With r2SCAN, we obtain for neutral fluorine in an interstitial position in monoclinic K2Li2PbO4 (space group C2/m, no. 12) (27-atom cell, from the pure elements) a formation energy E_f of -0.77 eV.
With PBEsol, we obtain for a (10-11) slab of rhombohedral Co3Ge2 (space group R-3m, no. 166) (16.6 Å film) an electron work function of 4.57 eV.
Calculations on a (100) slab of orthorhombic KSnH (space group Ama2, no. 40) (9.3 Å film) with PBEsol yield an electron affinity of 2.90 eV.
Calculations on rhombohedral NaCa3RuO6 (space group R-3c, no. 167) with r2SCAN+rVV10 (remark: not the ground state) yield a calculated widest band gap in the vicinity of the Fermi level of 1.099 eV and a calculated electronic gap between occupied and empty levels of 1.099 eV.
Calculations on a neutral O interstitial in MnVP2O8F2 (space group P-1) (28-atom cell, from the pure elements) with HSE06 yield a formation energy E_f of 2.18 eV.
With LDA, we obtain for a (100) slab of orthorhombic Zr3SiN (space group Cmcm, no. 63) (5.1 Å film) an electron work function of 3.63 eV.
Calculations on a (11-20) slab of rhombohedral ScInSe2 (space group R3m, no. 160) (9.6 Å film) with LDA (remark: doubtful: it includes the strain energy of another functional's geometry) yield a surface energy of 0.61 J m⁻².
Calculations on a neutral zirconium-site vacancy (site 1 of 2) in hexagonal ordered Hf0.25Zr0.75N (space group P-6m2, no. 187) (32-atom cell, from the pure elements) with HSE06 (remark: doubtful: it includes the strain energy of another functional's geometry) yield a formation energy E_f of 4.47 eV.